Simulation summary

Within rev-vdW-DF2+SOC, SrNiMn2 in R3m (remark: not the ground state) is found to have a density of states N(E) averaged over approximately EF ± 0.2 eV of 1.003 states/eV per atom, a maximum local spin moment of 3.585 μB and a largest absolute orbital contribution to an atom's magnetic moment of 0.039 μB.

Ti3Ru in Immm (-1% isotropic strain within the (001) plane) was studied in r2SCAN+SOC, where its density of states N(E) averaged over approximately EF ± 0.2 eV equals 1.006 states/eV per atom and its mean Fermi velocity ⟨vF⟩ equals 2.743 10⁵ m/s.

Within r2SCAN+D3(BJ)-ATM, LaPd2Ga in P63/mmc (using the ScPd2Ga cell parameters) is found to have a density of states N(E) averaged over approximately EF ± 0.2 eV of 0.422 states/eV per atom.

Within DFT-r2SCAN, V3W5 in Im-3m is found to have a density of states N(E) averaged over approximately EF ± 0.2 eV of 0.551 states/eV per atom.

NbPt2S2Se4 in P3m1 was studied in vdW-DF2, where its density of states N(E) averaged over approximately EF ± 0.2 eV equals 0.324 states/eV per atom.

WMo5 in C2/m was studied in SG4, where its density of states N(E) averaged over approximately EF ± 0.2 eV equals 0.572 states/eV per atom.

Within v2-sregTM, BaIrF6 in R-3m (+0.75% biaxial strain in the (11-20) plane) is found to have a density of states N(E) averaged over approximately EF ± 0.2 eV of 0.746 states/eV per atom, a degree of spin polarisation around EF of -99.28 % and a maximum local spin moment of 0.712 μB.

Within DFT-PBEsol, Ta2ZrC2Si in I4mm is found to have a density of states N(E) averaged over approximately EF ± 0.2 eV of 0.324 states/eV per atom.

Within BEEF-vdW, Y3Ru2In in P4/mmm (+2% isotropic strain within the (110) plane) is found to have a density of states N(E) averaged over approximately EF ± 0.2 eV of 0.560 states/eV per atom, a strain-induced change in total energy of 5.818 meV/atom and an average in-plane stress (σxx + σyy)/2 (tensile > 0) of 2.075 GPa.

HfTa2W3 in P-3m1 was studied in WC, where its density of states N(E) averaged over approximately EF ± 0.2 eV equals 0.997 states/eV per atom.

Within DFT-r2SCAN, WAl3 in P4/mmm (remark: doubtful) is found to have a density of states N(E) averaged over approximately EF ± 0.2 eV of 0.450 states/eV per atom and a mean Fermi velocity ⟨vF⟩ of 6.113 10⁵ m/s.

ZrNi2As2 in P-3m1 was studied in DFT-r2SCAN, where its density of states N(E) averaged over approximately EF ± 0.2 eV equals 0.618 states/eV per atom, its Drude plasma energy ħω_p averaged over directions equals 4.883 eV, its ħω_p,ab equals 4.806 eV, its Drude plasma energy ħω_p along the c axis equals 5.034 eV, its product of resistivity and electron mean free path, averaged over directions equals 10.59 10⁻¹⁶ Ω m² and its in-plane ρ0 × λ (⊥ c) equals 10.93 10⁻¹⁶ Ω m².

Within DFT-PBEsol, Sn2GeSi in P-6m2 is found to have a density of states N(E) averaged over approximately EF ± 0.2 eV of 0.034 states/eV per atom, an arithmetic mean of the Voigt and Reuss shear moduli of 34.34 GPa, a Hill-averaged Young's modulus of 85.78 GPa, a stiffness matrix element C11 of 107.2 GPa, a stiffness matrix element C12 of 36.63 GPa and a stiffness matrix element C13 of 25.52 GPa.

Within DFT (LDA), MgLu3O in Pm-3m (+3% biaxial strain parallel to (111), zero out-of-plane strain) is found to have a density of states N(E) averaged over approximately EF ± 0.2 eV of 0.614 states/eV per atom.

Sc4TiC4 in I4/m was studied in OFR2, where its density of states N(E) averaged over approximately EF ± 0.2 eV equals 0.662 states/eV per atom.

MgRu2Ge2 in I4/mmm was studied in optB88-vdW, where its density of states N(E) averaged over approximately EF ± 0.2 eV equals 0.232 states/eV per atom.